First-principles data

Task: estimate the DFT-PBEsol result for B2PAs (space group Pmc21, orthorhombic).
Answer: lowest optical-branch frequency at the BZ center (negative for an imaginary mode) 137.3 cm⁻¹

Q: What does DFT-HSE06 give for CuAl2-type In2Cu (space group I4/mcm, tetragonal)?
A: The lowest optical-branch frequency at the BZ center (negative for an imaginary mode) is 68.43 cm⁻¹.

Task: estimate the DFT-PBEsol result for SrLa (space group P-6m2).
Answer: lowest optical-branch frequency at the BZ center (negative for an imaginary mode) 54.52 cm⁻¹

Q: What does DFT-PBEsol give for Ti4GaC2P (space group P-6m2, hexagonal)?
A: The lowest optical-branch frequency at the BZ center (negative for an imaginary mode) is 107.8 cm⁻¹, the phonon-limited basal-plane resistivity at 300 K is 19.93 micro-ohm cm, the ρph(300 K) along c is 42.14 micro-ohm cm, the electron-phonon coupling constant λ is 0.377 and the electronic mean free path ℓ at 300 K is 5.663 nm.

Q: What does PET-MAD-S 1.6 (machine-learned potential) give for CaMgAu2 (space group P4/mmm) (+2.4% shear strain between [100] and [001])?
A: The lowest optical-branch frequency at the BZ center (negative for an imaginary mode) is 55.69 cm⁻¹.

Q: What does DFT-PBEsol give for MgHfPtZn (space group F-43m, cubic)?
A: The lowest optical-branch frequency at the BZ center (negative for an imaginary mode) is 96.66 cm⁻¹.

Q: What does PET-OMat-S (machine-learned potential) give for Sc4PAs3 (space group Cmmm) (+3% uniaxial strain along [010])?
A: The lowest optical-branch frequency at the BZ center (negative for an imaginary mode) is 108.8 cm⁻¹.

Q: What does DFT (LDA) give for CaInSe2 (space group P4/mmm, tetragonal)?
A: The lowest optical-branch frequency at the BZ center (negative for an imaginary mode) is 53.65 cm⁻¹.

Task: estimate the SevenNet-l3i5+D3(BJ) (machine-learned potential) result for Rb2CaCdF6 (space group Fm-3m, cubic).
Answer: lowest optical-branch frequency at the BZ center (negative for an imaginary mode) -62.80 cm⁻¹

Task: estimate the PET-OMat-S (machine-learned potential) result for NbCr2C2N (space group Amm2).
Answer: lowest optical-branch frequency at the BZ center (negative for an imaginary mode) 268.7 cm⁻¹

Q: What does DFT-HSE06 give for Ti6IrBi (space group Pm-3, cubic) (+1% biaxial strain in the (001) plane)?
A: The lowest optical-branch frequency at the BZ center (negative for an imaginary mode) is 93.10 cm⁻¹.

Task: estimate the DFT-PBEsol result for Pb2Fe2OS2F2 (space group I4/mmm, tetragonal).
Answer: lowest optical-branch frequency at the BZ center (negative for an imaginary mode) 40.65 cm⁻¹